Task: estimate the r2SCAN+rVV10 result for RuAl(110) on top of ZrO₂(111) (baddeleyite structure) (remark: this method failed a lab check: a work of adhesion's change between two substrates).
Answer: work of separation 1.54 J/m², work of adhesion (at most twice the metal's surface energy) 1.54 J/m² and contact angle 115 degrees

Q: What does r2SCAN+rVV10 give for cubic Ni(111) on top of cubic NiO(100) (remark: this method failed a lab check: work of separation)?
A: The work of separation is 2.02 J/m².

Task: estimate the r2SCAN+rVV10 result for Pnma NiGe(001) on Fm-3m Pt(100).
Answer: work of separation 4.06 J/m², shortest distance across 2.37 Å and contact potential -1.23 eV

Task: estimate the r2SCAN+rVV10 result for tetragonal Ba₂ZnN₂(110) on top of tetragonal AgAlTe₂(110).
Answer: work of separation 0.894 J/m², shortest distance across 1.84 Å and interface dipole -2.10 eV